Calculated properties

Compound & Symmetry & System & Functional & Remark & Result \\
\hline
Zn$_{8}$S$_{2}$TeSe$_{5}$ & Pm & - & PBEsol & - & calculated band-gap energy 0.73 eV \\
Cd3ZnSTe3 & R3m & - & HSE06 & - & a-axis lattice constant 4.442 Å; lattice parameter c 43.73 Å; ρ 5.449 g/cm³; average nearest-neighbor distance 2.666 Å; minimum interatomic distance 2.541 Å \\
NbMo$_{3}$S$_{7}$Se & Pm & - & r2SCAN+D3(BJ) & - & a-axis lattice constant 5.600 Å; length of lattice vector b 3.232 Å; lattice parameter c 12.26 Å \\
Ba$_{2}$WO$_{3}$F$_{4}$ & Cc & Se on the O site (site 3 of 3), sublattice concentration 1/12 & r2SCAN+D3(BJ) & - & ΔE$_{sub}$ 5.16 eV \\
Ag$_{4}$InBi & F$\bar{4}$3m & neutral Ag on the In site, 24-atom supercell, elemental reference states & HSE06 & doubtful: it includes the strain energy of another functional's geometry & formation energy E$_{f}$ 0.41 eV \\
tetragonal zircon BiVO$_{4}$ & - & Re on the vanadium site, sublattice concentration 1/6 & PBEsol & - & net spin magnetic moment per cell 2 μB \\
Ti$_{3}$Ru$_{2}$(110) & P4/mmm & d$_{slab}$ = 4.3 Å & r2SCAN & - & average nearest-neighbor distance 2.479 Å; z$_{max}$ − z$_{min}$ of the slab's atomic positions 2.127 Å; minimum interatomic distance 2.407 Å \\
Ba$_{2}$AgIn$_{7}$ & C222 & Sn on the In site (site 1 of 5), sublattice concentration 1/21 & r2SCAN+SOC & doubtful: it includes the strain energy of another functional's geometry & ΔE$_{sub}$ 0.15 eV \\